Simulation summary

Calculations on TaAuPtPd in I-4m2, tetragonal with DFT-r2SCAN yield an ab-plane electron-phonon resistivity at 300 K of 36.58 micro-ohm cm, a c-axis resistivity due to electron-phonon scattering at 300 K of 88.51 micro-ohm cm, an electron-phonon coupling constant λ of 0.509 and an electronic MFP λ_e (T = 300 K) of 4.308 nm.